compound	case	method	remark	result
splitting of surface-bound Si3H8 into adsorbed SiH3SiHSiH3 and one hydrogen adatom on the silicon-terminated (112) face of tetragonal MoSi2 precovered with 8.1 chlorine atoms per square nanometer	1.24 nm² cell	harmonic transition-state theory on optB88-vdW//rev-vdW-DF2	the same calculation in rev-vdW-DF2 missed its lab check on clean surfaces' barriers; the layer has a lower arrangement that the search missed; the surface itself rearranges; the layer rearranges into a higher form than its reference, and a lower one may exist; may include a further rebuilding of the surface	log10 of the reactive sticking coefficient at 300 °C, neglecting site blocking by the layer -16.9
reaction Cu(hfac)(cod)* → Cu(CF3C(O)CC(CF3)O)(cod)* + H* on Al-terminated θ-CuAl2(001) precovered with 1.6 hfac per nm²	1.83 nm² cell, cod: 1,5-cyclooctadiene, hfac: hexafluoroacetylacetonate	harmonic transition-state theory on r²SCAN+rVV10//rev-vdW-DF2	the same calculation in rev-vdW-DF2 missed its lab check on clean surfaces' barriers; the surface itself rearranges; the layer rearranges into a higher form than its reference, and a lower one may exist; may be too fast, as any rise to the separated fragments isn't counted	log10 of the reactive sticking coefficient at 300 °C, neglecting site blocking by the layer -0.1
RhCl(CO)2* dissociation to Rh(CO)2* + Cl* on Si/Rh(211) with 3.7 Si atoms/nm²	1.07 nm² cell	harmonic transition-state theory on optB88-vdW//rev-vdW-DF2	the same calculation in rev-vdW-DF2 missed its lab check on clean surfaces' barriers; no saddle, as the path falls straight to the products; may be too fast, as any rise to the separated fragments isn't counted	log10 of the reaction probability per incident gas molecule at 300 °C 0.0
AlH(CH3)2(ads) → AlH(CH3)(ads) + CH3(ads) on RuAl(100) (Al termination, F precoverage 13.0 nm⁻²)	1.07 nm² cell	harmonic transition-state theory on rev-vdW-DF2	this method missed its lab check on clean surfaces' barriers; the barrier may be too high, as the path starts above the reactants' lowest state; the saddle has no imaginary mode on a rigid slab; the surface itself rearranges; the layer rearranges into a higher form than its reference, and a lower one may exist; any barrier to entering the layer is left out; the saddle is mainly another motion than the bond's breaking	log10 of the reactive sticking coefficient at 300 °C, neglecting site blocking by the layer -3.7